DFT results

Within GGA-PBEsol, a neutral Ge vacancy (site 1 of 2) in Si2CGe (Pm) (32-atom cell, from the pure elements) is found to have a defect formation enthalpy ΔH_f of 1.38 eV.